{"compound": "TiRu4Al3", "space_group": "Fmmm", "method": "r²SCAN", "remark": "doubtful: the average over energy may be far from the value at the Fermi level itself, and can even change the other way", "density of states within about 0.4 eV of the Fermi level [states/eV per atom]": 0.649}
{"compound": "Sn₂WNbTe₈", "space_group": "Pmm2", "method": "vdW-DF-cx", "density of states within about 0.4 eV of the Fermi level [states/eV per atom]": 0.634}
{"compound": "BiTl₂O₅", "space_group": "C2/c", "system": "-1.5% uniaxial strain along [100]", "method": "r²SCAN", "density of states within about 0.4 eV of the Fermi level [states/eV per atom]": 0.192, "energy relative to the unstrained cell [meV/atom]": 0.527, "uniaxial stress, positive in tension [GPa]": -0.634}
{"compound": "MoZrTi₂S₈", "space_group": "P2/m", "system": "-1.5% uniaxial strain along [100]", "method": "r²SCAN+rVV10", "density of states within about 0.4 eV of the Fermi level [states/eV per atom]": 0.294, "spin polarisation near the Fermi level [%]": 32.60, "largest spin moment on one atom [μB]": 1.329}
{"compound": "BiPd₂", "space_group": "Cmc2₁", "system": "on the lattice of Pd2Sb", "method": "optB88-vdW", "density of states within about 0.4 eV of the Fermi level [states/eV per atom]": 0.327}
{"compound": "cubic ferric fluoride", "space_group": "Pm3̄m", "system": "spins up-up-down-down", "method": "DFT-LDA", "density of states within about 0.4 eV of the Fermi level [states/eV per atom]": 0.527, "largest spin moment on one atom [μB]": 3.297, "energy relative to the parallel start [meV per Fe atom]": 3.274, "observed": "FeF3 (pyrochlore, Fd-3m): ordered moment 3.32 μB (for Fe, neutron diffraction)"}
{"compound": "CrCoPt6", "space_group": "P4mm", "system": "+2% biaxial strain in the (001) plane", "method": "BEEF-vdW", "density of states within about 0.4 eV of the Fermi level [states/eV per atom]": 1.320, "largest spin moment on one atom [μB]": 2.877}
{"compound": "Sn₆Ni₃CoY", "space_group": "Cm", "system": "-1% biaxial strain in the (001) plane", "method": "r²SCAN", "density of states within about 0.4 eV of the Fermi level [states/eV per atom]": 0.533, "energy relative to the unstrained cell [meV/atom]": 1.117, "mean in-plane stress, positive in tension [GPa]": -0.938}